Computed values

Ti3SiN2 in P63/mmc, interstitial Cl by r2SCAN (remark: with the framework broken) -> binding energy of a single interstitial Cl atom -2.97 eV
Ti4Ta2Nb5 in P-1, (01-3) surface by r2SCAN -> surface energy σ 2.1 J/m2